DFT results

Within AFQMC on cohesion (against r2SCAN+rVV10), delafossite AgInO2 in R-3m is found to have an AFQMC correction to the cohesive energy of -0.16 eV per atom.

Within r2SCAN+rVV10, SrYScTe4 in P2/m, No. 10 is found to have a G-modulus of 23 GPa and a modulus of elasticity of 58 GPa.

Within PBEsol+U+V (U and V by linear response), Ba2CuIrO6 in I4/m, No. 87 (element: Ir) is found to have a maximum atomic moment m_max within PBEsol+U+V of 1.06 μB.

α-TeO2(101) in P4_12_12, No. 92 was studied in DFT (r2SCAN), where its γ_surf equals 0.36 J m⁻².

Within r2SCAN+DMFT at 600 K with a fixed double counting, paramagnetic, Mn3CoSi4 in R3, No. 146 is found to have a gap in the paramagnetic DMFT spectral function of 0.0 eV, a maximum DMFT instantaneous local moment √⟨m_z²⟩ of 1.86 μB and a largest PM-state long-lived site magnetic moment along one axis calculated with DMFT of 0.45 μB.

anti-Ruddlesden-Popper Ca4P2O was studied in DFT (r2SCAN), where its bulk modulus B0 equals 67 GPa.

CaCuBi(10-12) in P6_3/mmc, No. 194 was studied in DFT (r2SCAN), where its γ_surf equals 0.65 J m⁻².

B2 DyMg(310) was studied in DFT (r2SCAN), where its γ_surf equals 1.11 J m⁻².

Within r2SCAN+rVV10, ordered Mg0.25Zn0.75Te in I-42m, No. 121 is found to have a G-modulus of 20.8 GPa and a modulus of elasticity of 55 GPa.

Within DFT (r2SCAN), Hf2Mn3Ir in R-3m, No. 166 is found to have an energy gain of noncollinear order over the lowest collinear state of 0.0 meV per magnetic atom, an energy gain of noncollinear order at fixed geometry of 0.0 meV per magnetic atom, a stabilisation energy of non-coplanar magnetic order with respect to the lowest-energy planar or collinear order of 0.0 meV per magnetic atom, an energy gain ΔE of the lowest spin order identified, collinear or noncollinear, vs. the candidate's own order of 23.0 meV per magnetic atom, a m_net per magnetic atom (spins free to rotate) of 0.94 μB and a magnetization allowing for noncollinear spins of 0.34 T.

ordered GaSb0.5As0.5(211) in I-42d, No. 122 was studied in DFT (r2SCAN), where its γ_surf equals 0.68 J m⁻².

Bi8Se3 in R-3m was studied in HSE06+D3, where its calculated bandgap equals 0.00 eV.